Sc2SnGeO7 (Cm) | sX-LDA (remark: doubtful: it includes the strain energy of another functional's geometry) | ΔH_mix relative to Sc2Ge2O7 (C2/m) and Sc2Sn2O7 (C2/m) -0.285 meV per atom